compound & case & functional & remark & result \\
\hline
the aqueous cleavage of the Y-O bond of YF2(H2O)-OY(OH)2(H2O) (a cluster model of Y2O3) by HF & 3 further explicit waters, etchant at 1 mol/L, a path on which the metal first binds the new group & LC-ωPBE-D3(BJ)/SMD//B3LYP-D4 & this method missed its lab check; includes the metal's uptake of water; the metal may hold too few waters; forms with a further bridge, which can be much lower, were left out & ΔG(separated reactants → intermediate) at 25 °C, with the bond still intact and a new ligand other than water on the metal -118.8 kJ mol⁻¹; Gibbs energy at 25 °C of the second transition state, where the yttrium–oxygen bond breaks, referenced to infinitely separated reactants -90.2 kJ mol⁻¹ \\
cleavage of the Y–O bond by HCl in water for the YCl$_2$(H$_2$O)-OY(OH)$_2$(H$_2$O) cluster model of Y$_2$O$_3$ & via initial addition of the incoming ligand to the metal, 1 M etchant as a preformed complex, 3 added explicit waters & PBE0-D3(BJ)/SMD//B3LYP-D4 & this method missed its lab check; includes the metal's uptake of water; the metal may hold too few waters; forms with a further bridge, which can be much lower, were left out & ΔG(separated reactants → intermediate) at 25 °C, with the bond still intact and a new ligand other than water on the metal -126.7 kJ mol⁻¹; Gibbs energy at 25 °C of the second transition state, where the yttrium–oxygen bond breaks, referenced to infinitely separated reactants -83.1 kJ mol⁻¹; product-complex free energy at 25 °C, referenced to the free reactants -96.3 kJ mol⁻¹ \\